First-principles data

[GGA-PBEsol] magnesium fluoride, (110) slab, ~10 Å thick, outermost F replaced by Br: electron affinity = 3.8 eV
[HSE06] Pd5 Ti2 in C2/c: calculated bandgap = 0.0 eV